Simulation summary

Calculations on Nb substituting for Cd in stannite Cu2CdSnS4 (I-42m) (1 in 4) with PBEsol yield a substitutional energy of 0.4 eV.
With HSE06, we obtain for P substituting for O (site 2 of 4) in LaVO4 (P21/c) (1 in 16) a substitutional energy of 6.0 eV.